Cp adsorbed on Mo(110) precovered with 10.7 O per nm², 1.12 nm² cell by rev-vdW-DF2 (remark: the layer has a lower arrangement that the search missed) → shortest adsorbate-to-substrate C–Mo bond distance 2.19 Å, intramolecular C–C bond length of the adsorbed species 1.46 Å
CH3NCH adsorbed on Mo/N-terminated β-Mo2N(001) by rev-vdW-DF2 → shortest adsorbate-to-substrate C–Mo bond distance 2.15 Å, shortest adsorbate-to-substrate N–Mo bond distance 2.17 Å, max. C-H bond length (adsorbate) 1.11 Å, max. C-N bond length (adsorbate) 1.47 Å
CHCHCHCHCH* on Si-terminated Mo$_5$Si$_3$(110) by rev-vdW-DF2 → shortest adsorbate-to-substrate C–Mo bond distance 2.15 Å, shortest adsorbate-to-substrate C–Si bond distance 1.94 Å, maximum C–C bond distance in the adsorbate 1.49 Å